Simulation summary

r2SCAN-D4//ωB97X-D3(BJ) gives gaseous [AlBr3]2 (name: aluminium tribromide dimer) (remark: not checked against measurements) an EA_v of 0.22 eV, an adiabatic electron affinity (rearranged anion) of 2.08 eV and a vertical photodetachment energy of the anion in its rearranged form of 4.53 eV.